Computed values

compound & space group & theory & result \\
\hline
Ac$_{2}$OsTe & R-3m & DFT (r2SCAN) & net magnetic moment 0.00 μB/atom \\
Rb4Cl & R-3m & rev-vdW-DF2 & formation energy -0.80 eV/atom \\
delafossite LuAgO$_{2}$ & - & hybrid DFT (HSE06) & computed least direct gap 4.37 eV; density 8.26 g/cm³; energy above competing phases -14 meV/atom \\
Bi2ZnTiO6 & R3 & DFT (r2SCAN) & density 8.15 g/cm³; energy above competing phases 31 meV/atom; cohesive energy 4.74 eV/atom \\